| Crystal | Method | Remark | Log10 of the forward rate constant in s⁻¹ (200 °C, per site at unit coverages) | Log10 of the forward rate constant in s⁻¹ (300 °C, per site at unit coverages) | Log10 of the forward rate constant in s⁻¹ (400 °C, per site at unit coverages) |
|---|---|---|---|---|---|
| Mo(110) surface reaction step Zn(C₂H₅)(s) + MoO₂I₂(s) → Zn(C₂H₅)I(s) + MoO₂I(s), with (s) denoting an adsorbed surface species | harmonic transition-state theory on rev-vdW-DF2 | this method missed its lab check on barriers; close to its periodic image, so may depend on the cell's size; no saddle, and the path may rise further; a reactant or product has no intact minimum | 5.2 | 6.4 | 7.2 |